Relaxed structures from a DFT study of In on Al's site near the interface of amorphous Al2O3 on amorphous InGa3Zn2O8

They can include metastable forms and reference structures, such as a clean host or a free molecule. Learned potentials proposed many of the starting structures, and made any amorphous part.

A periodic cell (Al51Ga30In11O158Zn20), relaxed in r2SCAN:
270
Lattice="11 0 0 0 11 0 0 0 25.3497" pbc="T T T"
O 7.831 9.375 0.26
O 0.263 9.897 0.319
Ga 8.299 3.92 0.366
In 2.482 3.876 0.504
Zn 7.472 0.292 0.655
Zn 3.58 0.644 0.687
O 5.555 7.195 0.766
Ga 5.495 5.22 1.002
Ga 3.425 7.344 1.011
Ga 9.561 9.09 0.962
O 5.765 3.166 1.236
O 3.646 5.462 1.188
O 8.963 5.466 1.203
O 1.504 7.72 1.201
In 10.989 6.186 1.251
O 2.988 2.244 1.703
O 8.948 2.81 1.695
O 3.276 10.063 1.73
O 0.348 0.965 1.827
Zn 10.892 2.84 1.78
Zn 1.423 9.681 1.933
O 6.246 0.322 2.183
O 8.969 10.537 2.161
O 0.805 4.444 2.321
O 9.86 7.782 2.347
Ga 6.017 2.06 2.638
O 5.989 5.489 2.823
Zn 8.309 6.396 2.815
O 3.904 7.8 2.808
O 7.242 7.979 3.108
Ga 10.261 0.34 3.21
Ga 5.604 7.271 3.342
Zn 8.665 3.641 3.372
Ga 2.816 1.975 3.481
Ga 3.841 9.823 3.455
In 7.277 9.998 3.47
O 0.371 9.803 3.63
O 4.634 2.515 3.888
Zn 4.769 4.545 3.931
O 0.945 6.692 3.875
O 7.242 2.405 3.987
Ga 10.706 8.046 3.979
O 2.861 0.306 4.141
Ga 1.267 4.79 4.085
O 9.991 1.851 4.304
O 8.704 5.229 4.352
Zn 2.784 7.115 4.361
O 5.411 9.748 4.401
O 1.743 2.924 4.585
O 3.102 5.188 4.695
O 8.671 10.658 4.928
O 2.946 8.89 5.07
Zn 1.601 10.324 5.149
Ga 8.305 1.49 5.25
O 5.152 7.208 5.175
Ga 5.505 2.421 5.573
O 5.902 4.238 5.641
O 10.023 7.967 5.65
O 0.519 4.679 5.83
Zn 10.7 2.892 5.882
Ga 4.624 8.843 5.989
O 6.657 1.112 6.152
In 7.798 4.98 6.262
Zn 4.795 5.838 6.411
O 8.754 2.847 6.521
In 2.443 3.838 6.536
Zn 10.747 6.303 6.606
O 4.05 2.415 6.736
In 9.119 9.547 6.701
O 0.529 10.281 6.691
O 4.541 10.434 7.008
O 7.085 9.136 7.205
O 0.96 2.433 7.441
O 1.355 7.037 7.443
Ga 6.316 10.784 7.438
O 9.201 5.718 7.519
O 6.31 6.004 7.648
O 3.641 5.073 7.75
Zn 1.503 0.557 7.766
O 4.214 8.036 7.806
Ga 0.856 8.721 7.755
O 8.833 0.227 8.091
Ga 4.442 1.907 8.451
In 8.037 2.206 8.496
O 10.123 8.817 8.465
O 6.124 1.167 8.72
Zn 2.889 6.691 8.697
Ga 3.857 9.776 8.688
In 6.183 7.809 8.78
O 3.147 0.727 8.893
Ga 5.448 4.818 8.938
O 2.015 9.537 8.877
O 7.131 3.994 9.067
Ga 0.379 2.73 9.208
Zn 8.784 5.117 9.286
O 9.661 3.215 9.534
O 5.514 9.71 9.61
O 0.247 0.868 9.71
O 4.509 3.287 9.659
O 1.623 3.958 9.798
Ga 9.587 10.933 9.793
Ga 9.517 7.896 9.921
O 4.867 6.287 9.957
O 7.792 7.315 9.976
Zn 1.907 0.039 10.359
O 10.075 6.226 10.388
Zn 6.31 0.241 10.573
O 8.215 1.01 10.567
O 2.115 6.93 10.595
Ga 3.085 3.347 10.808
O 9.806 9.474 10.979
In 0.768 5.396 11.179
O 3.03 9.798 11.274
O 2.454 1.746 11.478
In 9.179 2.603 11.664
Zn 7.858 6.314 11.728
Ga 4.446 6.362 11.754
Ga 2.211 8.298 11.862
O 5.311 1.046 12.03
O 0.03 3.535 12.042
O 3.526 4.676 12.028
O 8.211 4.46 12.096
O 6.091 6.914 12.383
Zn 3.681 0.172 12.49
Ga 1.073 1.556 12.749
O 10.298 1.065 12.793
Ga 9.871 9.12 12.833
O 3.501 7.478 12.95
O 8.521 7.844 12.954
O 0.653 8.351 12.965
O 0.679 5.666 13.277
O 1.975 0.053 13.449
Ga 6.184 1.89 13.368
Ga 6.753 8.263 13.495
O 8.03 2.119 13.587
O 5.992 3.701 13.626
O 6.586 10.06 13.723
Al 0.186 4.074 13.816
Zn 4.101 4.129 13.754
Al 7.843 4.094 13.786
O 1.409 2.794 14.008
Al 0.741 7.091 14.253
O 9.732 10.047 14.413
O 9.557 4.007 14.533
Ga 9.459 0.959 14.556
O 7.522 5.617 14.737
Al 3.766 7.517 14.785
O 4.219 5.718 14.984
O 5.779 7.632 15.039
O 5.533 1.387 15.082
O 3.402 9.313 15.063
Al 2.05 10.494 15.093
O 2.121 6.835 15.262
O 10.375 7.322 15.303
Al 6.496 10.868 15.263
O 3.328 3.451 15.507
Al 5.901 5.808 15.568
Al 8.805 6.533 15.651
Al 1.534 2.525 15.786
O 0.849 4.312 15.817
Al 2.557 5.155 15.844
O 8.086 0.392 15.875
O 10.595 1.915 15.86
Al 9.989 9.034 15.924
O 2.355 0.968 16.006
O 8.299 8.251 16.008
O 0.728 9.686 15.993
Al 4.84 2.717 16.147
Al 9.899 3.593 16.325
O 5.881 4.146 16.434
O 5.764 9.827 16.451
Al 6.633 8.251 16.658
Al 4.109 9.368 16.71
O 9.097 5.218 16.837
O 8.193 2.887 16.899
O 4.119 7.655 17.002
O 6.768 6.409 17.1
Al 7.428 4.451 17.264
Al 8.041 1.228 17.444
O 4.416 1.961 17.642
O 2.652 5.306 17.595
O 2.978 10.231 17.623
O 1.642 2.593 17.735
Al 1.228 9.669 17.719
Al 2.776 1.058 17.888
O 10.27 9.173 18.037
Al 2.952 6.983 18.14
O 10.435 3.518 18.162
O 1.507 8.005 18.189
O 6.626 0.596 18.297
Al 1.275 4.348 18.353
O 6.969 8.601 18.368
O 0.99 0.238 18.543
O 9.437 0.837 18.458
Al 0.007 1.82 18.481
O 0.246 5.793 18.567
Al 7.369 6.902 18.83
Al 9.577 5.124 18.873
Al 10.852 7.513 18.856
O 7.699 4.832 18.957
O 9.113 6.939 18.978
Al 5.232 1.506 19.186
Al 6.442 10.046 19.341
Al 9.506 10.263 19.326
O 3.467 0.975 19.64
O 4.774 9.319 19.605
O 3.512 6.755 19.785
O 6.085 6.62 19.996
O 1.872 4.229 20.103
O 0.522 1.902 20.2
O 6.136 2.701 20.155
O 8.014 10.057 20.223
Al 1.05 0.169 20.449
O 5.717 0.357 20.585
In 6.22 4.676 20.578
O 9.883 4.864 20.627
O 0.221 7.684 20.599
Al 4.951 7.857 20.641
O 2.203 9.792 20.597
Al 3.902 10.525 20.646
Al 2.893 5.503 20.842
O 10.494 10.357 20.753
Al 1.258 3.02 21.278
Al 10.977 6.098 21.418
O 4.246 4.597 21.5
Al 1.782 8.236 21.534
Al 6.675 1.651 21.602
O 6.25 8.605 21.682
O 1.71 6.274 21.889
O 3.618 8.143 21.899
Al 7.616 9.608 21.908
O 8.368 2.37 22.013
Al 9.146 4.21 22.153
O 7.475 4.938 22.224
O 1.033 0.434 22.255
O 2.637 2.486 22.339
O 0.12 3.69 22.43
O 3.943 10.95 22.485
Al 10.651 10.24 22.591
Al 4.124 3.37 22.737
O 9.131 9.109 22.747
O 7.022 0.123 22.768
O 9.897 6.077 22.815
O 5.666 2.499 22.852
O 0.855 8.873 23.042
Al 2.498 0.816 23.053
O 5.121 6.378 23.445
Al 6.708 5.781 23.547
Al 4.283 7.878 23.487
Al 5.395 10.775 23.529
Al 8.772 1.789 23.642
Al 9.302 7.52 23.589
O 10.048 0.572 23.96
O 9.297 3.62 24.093
Al 0.079 3.906 24.146
O 7.661 7.148 24.138
O 5.4 9.134 24.197
O 4.07 3.462 24.495
O 2.931 7.982 24.627
O 2.128 0.518 24.713
Al 5.725 2.572 24.79
Al 1.113 8.407 24.788
O 5.15 0.842 24.916
O 7.535 1.929 24.911
O 6.687 4.615 24.928
O 0.959 5.153 24.983
O 10.33 7.722 25.018
Al 6.606 8.211 25.121
O 0.594 2.589 25.191
Al 0.446 0.74 25.305

A periodic cell (Al51Ga30In11O158Zn20, charge -1, net moment 1 μB), relaxed in r2SCAN:
270
Lattice="11 0 0 0 11 0 0 0 25.3497" pbc="T T T"
O 7.843 9.382 0.24
O 0.267 9.898 0.307
Ga 8.303 3.936 0.36
In 2.479 3.876 0.511
Zn 7.524 0.309 0.677
Zn 3.58 0.639 0.692
O 5.545 7.191 0.725
Ga 5.492 5.219 0.999
Ga 3.433 7.351 1.004
Ga 9.566 9.09 0.955
O 5.762 3.168 1.227
O 3.645 5.466 1.177
O 8.972 5.479 1.184
O 1.51 7.726 1.191
In 0.003 6.188 1.26
O 2.988 2.238 1.696
O 8.949 2.815 1.674
O 3.28 10.045 1.712
O 0.345 0.954 1.828
Zn 10.893 2.83 1.789
Zn 1.42 9.692 1.934
O 8.972 10.549 2.139
O 6.249 0.325 2.168
O 0.823 4.433 2.302
O 9.863 7.79 2.338
Ga 6.018 2.062 2.632
O 5.991 5.495 2.812
Zn 8.311 6.4 2.803
O 3.916 7.794 2.801
O 7.238 7.99 3.058
Ga 10.253 0.336 3.227
Zn 8.691 3.63 3.374
Ga 5.613 7.273 3.354
Ga 3.844 9.813 3.442
Ga 2.82 1.974 3.479
In 7.28 10.005 3.466
O 0.374 9.801 3.63
O 0.944 6.687 3.832
O 4.636 2.513 3.881
Zn 4.777 4.547 3.934
O 7.25 2.412 3.967
Ga 10.707 8.041 3.977
O 2.863 0.296 4.12
Ga 1.273 4.784 4.075
O 9.986 1.884 4.283
O 8.707 5.237 4.332
Zn 2.778 7.112 4.346
O 5.416 9.734 4.386
O 1.746 2.925 4.577
O 3.102 5.195 4.683
O 8.707 10.671 4.896
O 2.957 8.881 5.059
Ga 8.301 1.499 5.242
O 5.181 7.201 5.179
Zn 1.614 10.316 5.151
Ga 5.493 2.416 5.577
O 5.899 4.232 5.634
O 10.028 7.963 5.647
O 0.515 4.69 5.813
Zn 10.687 2.906 5.887
Ga 4.638 8.837 5.985
O 6.65 1.091 6.115
In 7.804 4.989 6.246
Zn 4.804 5.833 6.416
O 8.738 2.858 6.514
In 2.437 3.849 6.54
Zn 10.751 6.305 6.615
O 4.035 2.407 6.731
In 9.125 9.552 6.693
O 0.552 10.275 6.702
O 4.548 10.431 6.999
O 7.086 9.128 7.184
O 0.946 2.45 7.436
Ga 6.328 10.783 7.431
O 9.204 5.718 7.52
O 1.354 7.032 7.464
O 6.324 5.989 7.648
Zn 1.507 0.585 7.742
O 3.649 5.072 7.755
O 4.227 8.028 7.79
Ga 0.863 8.722 7.777
O 8.815 0.23 8.079
Ga 4.432 1.901 8.447
In 8.032 2.22 8.5
O 10.124 8.837 8.48
O 6.12 1.17 8.707
Zn 2.903 6.694 8.699
Ga 3.864 9.767 8.675
In 6.197 7.804 8.77
O 3.136 0.712 8.883
Ga 5.455 4.811 8.948
O 2.036 9.486 8.921
O 7.134 3.998 9.127
Ga 0.375 2.729 9.21
Zn 8.787 5.125 9.288
O 9.66 3.222 9.541
O 5.516 9.704 9.605
O 0.243 0.863 9.708
O 4.507 3.276 9.662
O 1.626 3.955 9.803
Ga 9.581 10.922 9.78
Ga 9.523 7.897 9.93
O 4.873 6.291 9.951
O 7.798 7.306 9.982
Zn 1.897 0.016 10.346
O 10.096 6.231 10.39
Zn 6.31 0.239 10.565
O 8.21 1.005 10.567
O 2.171 6.918 10.634
Ga 3.086 3.34 10.81
O 9.8 9.471 10.995
In 0.785 5.397 11.177
O 3.029 9.81 11.304
O 2.452 1.742 11.488
In 9.166 2.603 11.654
Zn 7.83 6.306 11.725
Ga 4.407 6.378 11.737
Ga 2.209 8.311 11.881
O 5.313 1.051 12.032
O 0.024 3.531 12.039
O 3.52 4.675 12.032
O 8.213 4.463 12.118
O 6.065 6.915 12.384
Zn 3.67 0.199 12.49
Ga 1.063 1.559 12.749
O 10.287 1.076 12.811
Ga 9.858 9.11 12.84
O 3.492 7.482 12.976
O 8.509 7.83 12.975
O 0.647 8.348 12.982
O 0.683 5.659 13.288
Ga 6.182 1.891 13.371
O 1.964 0.063 13.465
Ga 6.737 8.259 13.49
O 8.025 2.124 13.607
O 5.989 3.7 13.651
O 6.582 10.055 13.734
Al 0.17 4.067 13.796
Zn 4.102 4.139 13.752
Al 7.842 4.088 13.801
O 1.387 2.796 14.022
Al 0.743 7.085 14.26
O 9.726 10.043 14.421
O 9.56 4.012 14.548
Ga 9.457 0.959 14.563
O 7.519 5.608 14.755
Al 3.761 7.516 14.799
O 4.214 5.716 15.001
O 5.778 7.628 15.05
O 5.529 1.384 15.089
O 3.396 9.312 15.079
Al 2.045 10.495 15.1
O 2.116 6.831 15.281
O 10.376 7.319 15.311
Al 6.492 10.867 15.268
O 3.323 3.448 15.51
Al 5.896 5.806 15.577
Al 8.807 6.531 15.652
Al 1.526 2.523 15.795
O 8.082 0.39 15.883
O 10.592 1.912 15.883
O 0.85 4.306 15.864
Al 2.555 5.149 15.855
Al 9.988 9.031 15.925
O 2.351 0.967 16.018
O 8.301 8.245 16.023
O 0.725 9.687 16.002
Al 4.837 2.716 16.148
Al 9.907 3.598 16.334
O 5.875 4.145 16.45
O 5.763 9.825 16.459
Al 6.632 8.248 16.663
Al 4.108 9.37 16.721
O 9.096 5.222 16.847
O 8.192 2.89 16.905
O 4.119 7.657 17.013
O 6.761 6.408 17.111
Al 7.427 4.453 17.269
Al 8.039 1.231 17.448
O 4.413 1.96 17.644
O 2.66 5.304 17.606
O 2.975 10.231 17.635
O 1.641 2.589 17.747
Al 1.227 9.669 17.726
Al 2.774 1.058 17.893
O 10.27 9.172 18.047
Al 2.95 6.983 18.144
O 10.431 3.519 18.173
O 1.506 8.005 18.194
O 6.625 0.595 18.299
Al 1.267 4.35 18.34
O 6.967 8.601 18.375
O 0.984 0.237 18.549
O 9.434 0.839 18.463
Al 0.005 1.821 18.482
O 0.242 5.797 18.562
Al 7.366 6.901 18.835
Al 9.575 5.126 18.876
Al 10.849 7.514 18.86
O 7.699 4.832 18.964
O 9.11 6.941 18.989
Al 5.231 1.505 19.186
Al 6.441 10.044 19.348
Al 9.508 10.267 19.329
O 3.464 0.977 19.644
O 4.77 9.319 19.601
O 3.508 6.76 19.789
O 6.079 6.615 19.995
O 6.139 2.699 20.15
O 1.862 4.233 20.098
O 0.517 1.901 20.203
O 8.015 10.066 20.224
Al 1.048 0.171 20.452
O 5.713 0.356 20.583
In 6.217 4.673 20.581
O 9.887 4.864 20.628
O 0.224 7.68 20.601
Al 4.95 7.857 20.64
O 2.199 9.792 20.592
Al 3.899 10.523 20.647
Al 2.89 5.501 20.837
O 10.494 10.358 20.757
Al 1.257 3.022 21.276
Al 10.982 6.095 21.422
O 4.239 4.585 21.484
Al 1.784 8.238 21.534
Al 6.675 1.65 21.599
O 6.258 8.61 21.661
O 1.716 6.274 21.891
O 3.62 8.157 21.896
Al 7.62 9.612 21.907
O 8.369 2.37 22.008
Al 9.148 4.213 22.155
O 7.478 4.94 22.219
O 1.036 0.434 22.255
O 2.636 2.486 22.335
O 0.126 3.697 22.429
O 3.941 10.951 22.48
Al 10.653 10.242 22.595
Al 4.122 3.371 22.735
O 9.133 9.109 22.743
O 7.02 0.125 22.761
O 5.666 2.504 22.844
O 9.896 6.078 22.812
O 0.858 8.875 23.038
Al 2.5 0.819 23.055
O 5.122 6.374 23.394
Al 6.707 5.785 23.54
Al 4.287 7.875 23.481
Al 5.394 10.779 23.527
Al 8.772 1.792 23.639
Al 9.304 7.521 23.59
O 10.046 0.573 23.953
O 9.296 3.622 24.082
Al 0.08 3.905 24.148
O 7.659 7.153 24.127
O 5.407 9.134 24.181
O 4.068 3.469 24.489
O 2.934 7.978 24.614
O 2.127 0.519 24.712
Al 5.722 2.571 24.788
Al 1.118 8.407 24.786
O 5.132 0.85 24.9
O 7.53 1.925 24.9
O 6.688 4.621 24.92
O 0.961 5.154 24.976
O 10.338 7.721 25.01
Al 6.613 8.221 25.117
O 0.589 2.585 25.188
Al 0.446 0.74 25.308

A periodic cell (Al51Ga30In11O158Zn20), relaxed in r2SCAN:
270
Lattice="11 0 0 0 11 0 0 0 25.3497" pbc="T T T"
Ga 8.319 3.909 0.322
O 7.836 9.393 0.261
O 0.251 9.892 0.316
In 2.471 3.876 0.506
Zn 3.568 0.647 0.684
Zn 7.548 0.335 0.752
O 5.553 7.195 0.772
Ga 5.491 5.216 1.014
Ga 3.415 7.338 1.018
Ga 9.556 9.082 0.964
O 5.737 3.159 1.246
O 3.641 5.459 1.197
O 1.492 7.713 1.204
O 8.947 5.442 1.251
In 10.971 6.172 1.253
O 2.966 2.243 1.702
O 8.916 2.791 1.683
O 3.266 10.068 1.731
O 0.331 0.952 1.824
Zn 10.864 2.83 1.771
Zn 1.411 9.691 1.929
O 6.239 0.325 2.205
O 8.955 10.541 2.174
O 0.784 4.429 2.327
O 9.847 7.786 2.352
Ga 6 2.064 2.65
O 5.976 5.49 2.836
Zn 8.297 6.41 2.829
O 3.89 7.803 2.812
O 7.223 7.986 3.117
Ga 10.255 0.341 3.22
Zn 8.632 3.676 3.332
Ga 5.587 7.271 3.349
Ga 2.798 1.977 3.482
Ga 3.824 9.823 3.457
In 7.258 9.998 3.5
O 0.361 9.801 3.631
O 4.616 2.517 3.896
Zn 4.75 4.547 3.938
O 0.929 6.687 3.875
O 7.233 2.426 3.987
Ga 10.696 8.045 3.982
O 2.845 0.307 4.142
Ga 1.248 4.785 4.088
O 9.987 1.847 4.312
O 8.691 5.234 4.36
Zn 2.766 7.113 4.362
O 5.388 9.748 4.413
O 1.73 2.921 4.594
O 3.083 5.187 4.699
O 8.659 10.666 4.937
O 2.923 8.889 5.073
Ga 8.295 1.506 5.242
O 5.132 7.21 5.181
Zn 1.585 10.328 5.151
Ga 5.488 2.427 5.58
O 5.888 4.241 5.65
O 10.013 7.974 5.653
O 0.506 4.68 5.837
Zn 10.691 2.89 5.883
Ga 4.597 8.843 5.996
O 6.644 1.114 6.14
In 7.79 4.979 6.266
Zn 4.787 5.839 6.417
O 8.742 2.852 6.525
In 2.431 3.843 6.54
Zn 10.735 6.307 6.607
O 4.036 2.417 6.744
In 9.116 9.558 6.708
O 0.517 10.286 6.696
O 4.524 10.436 7.013
O 7.08 9.147 7.211
O 0.951 2.434 7.447
O 1.347 7.04 7.443
Ga 6.301 10.79 7.426
O 9.191 5.725 7.524
O 6.302 6.01 7.652
Zn 1.499 0.559 7.769
O 3.631 5.076 7.755
O 4.202 8.041 7.813
Ga 0.848 8.723 7.757
O 8.839 0.236 8.098
Ga 4.435 1.913 8.458
In 8.031 2.209 8.499
O 10.116 8.816 8.467
O 6.118 1.169 8.716
Zn 2.878 6.694 8.698
Ga 3.848 9.781 8.698
In 6.177 7.817 8.78
O 3.14 0.733 8.902
Ga 5.443 4.824 8.943
O 2.003 9.548 8.877
O 7.125 3.998 9.072
Ga 0.372 2.735 9.212
Zn 8.778 5.12 9.288
O 9.654 3.221 9.539
O 5.503 9.713 9.618
O 0.24 0.878 9.726
O 4.505 3.293 9.664
O 1.615 3.965 9.802
Ga 9.581 10.942 9.803
Ga 9.509 7.903 9.924
O 4.861 6.293 9.96
O 7.782 7.329 9.981
Zn 1.897 0.046 10.364
O 10.059 6.231 10.4
Zn 6.304 0.242 10.572
O 8.205 1.017 10.572
O 2.098 6.939 10.591
Ga 3.079 3.357 10.809
O 9.803 9.481 10.983
In 0.758 5.402 11.181
O 3.024 9.805 11.273
O 2.45 1.757 11.483
In 9.17 2.61 11.667
Zn 7.861 6.321 11.729
Ga 4.448 6.368 11.756
Ga 2.205 8.304 11.859
O 5.305 1.053 12.028
O 0.023 3.539 12.046
O 3.52 4.686 12.029
O 8.204 4.466 12.101
O 6.091 6.919 12.388
Zn 3.673 0.184 12.486
Ga 1.064 1.569 12.748
O 10.29 1.073 12.797
Ga 9.869 9.128 12.837
O 3.498 7.484 12.946
O 8.522 7.849 12.959
O 0.65 8.359 12.969
O 0.673 5.673 13.28
O 1.966 0.063 13.445
Ga 6.179 1.9 13.363
Ga 6.754 8.271 13.495
O 8.023 2.129 13.591
O 5.984 3.71 13.63
O 6.588 10.068 13.721
Al 0.179 4.082 13.821
Zn 4.095 4.139 13.754
Al 7.837 4.102 13.792
O 1.4 2.801 14.013
Al 0.738 7.098 14.254
O 9.73 10.055 14.418
O 9.551 4.017 14.541
Ga 9.456 0.967 14.56
O 7.517 5.625 14.742
Al 3.763 7.524 14.778
O 4.216 5.727 14.986
O 5.775 7.643 15.039
O 5.528 1.396 15.077
O 3.398 9.319 15.058
Al 2.043 10.5 15.087
O 2.12 6.843 15.262
O 10.374 7.327 15.307
Al 6.493 10.879 15.258
O 3.323 3.46 15.507
Al 5.897 5.82 15.572
Al 8.804 6.538 15.653
Al 1.528 2.531 15.789
O 0.845 4.319 15.825
Al 2.553 5.163 15.848
O 8.08 0.403 15.878
O 10.588 1.923 15.865
Al 9.989 9.039 15.927
O 2.347 0.972 16.006
O 8.296 8.256 16.008
O 0.729 9.689 15.992
Al 4.838 2.728 16.141
Al 9.894 3.603 16.333
O 5.877 4.158 16.438
O 5.761 9.841 16.448
Al 6.63 8.264 16.657
Al 4.107 9.377 16.702
O 9.09 5.227 16.844
O 8.186 2.898 16.912
O 4.124 7.667 17.008
O 6.758 6.425 17.107
Al 7.422 4.464 17.273
Al 8.041 1.237 17.447
O 4.409 1.963 17.629
O 2.65 5.314 17.6
O 2.98 10.235 17.624
O 1.64 2.597 17.738
Al 1.232 9.671 17.717
Al 2.774 1.06 17.884
O 10.273 9.175 18.031
Al 2.96 6.99 18.144
O 10.431 3.521 18.169
O 1.51 8.006 18.187
O 6.624 0.609 18.305
Al 1.274 4.352 18.358
O 6.975 8.624 18.364
O 0.992 0.24 18.546
O 9.437 0.839 18.46
Al 0.007 1.825 18.487
O 0.243 5.791 18.585
Al 7.375 6.923 18.828
Al 9.571 5.125 18.899
Al 10.856 7.515 18.857
O 7.686 4.858 18.964
O 9.117 6.949 18.986
Al 5.224 1.522 19.172
Al 6.453 10.064 19.344
Al 9.516 10.263 19.32
O 3.485 0.976 19.638
O 4.79 9.351 19.623
O 3.53 6.764 19.788
O 6.113 6.679 20.028
O 6.101 2.758 20.111
O 1.877 4.23 20.103
O 0.527 1.902 20.205
O 8.023 10.056 20.222
Al 1.05 0.171 20.454
O 5.752 0.398 20.613
In 6.212 4.728 20.585
O 9.867 4.847 20.647
O 0.229 7.691 20.593
O 2.209 9.796 20.598
Al 4.952 7.888 20.661
Al 3.901 10.538 20.66
Al 2.894 5.51 20.839
O 10.497 10.354 20.751
Al 1.252 3.028 21.286
Al 10.972 6.097 21.41
Al 6.645 1.74 21.535
O 4.244 4.608 21.505
Al 1.784 8.231 21.535
O 6.224 8.684 21.718
O 1.712 6.281 21.88
O 3.618 8.157 21.91
Al 7.646 9.601 21.9
O 8.335 2.35 22.012
Al 9.139 4.197 22.214
O 7.458 4.937 22.23
O 1.041 0.421 22.259
O 2.641 2.48 22.331
O 0.132 3.7 22.439
O 3.961 10.958 22.491
Al 10.668 10.213 22.587
Al 4.115 3.376 22.738
O 9.138 9.088 22.732
O 7.138 0.156 22.834
O 5.657 2.497 22.841
O 9.899 6.12 22.788
O 0.863 8.861 23.047
Al 2.502 0.818 23.059
O 5.132 6.399 23.434
Al 8.516 1.399 23.509
Al 4.287 7.893 23.499
Al 5.413 10.786 23.541
Al 6.707 5.776 23.565
Al 9.298 7.516 23.597
O 9.999 0.484 23.916
O 9.279 3.809 24.085
Al 0.044 3.901 24.155
O 7.659 7.146 24.159
O 5.405 9.151 24.216
O 4.061 3.468 24.492
O 2.932 7.983 24.636
O 2.109 0.521 24.714
Al 5.719 2.588 24.803
Al 1.109 8.395 24.795
O 5.132 0.862 24.906
O 7.539 1.914 24.904
O 6.66 4.598 24.936
O 0.96 5.134 24.995
O 10.325 7.713 25.026
Al 6.609 8.22 25.139
O 0.534 2.566 25.184
Al 0.415 0.732 25.29
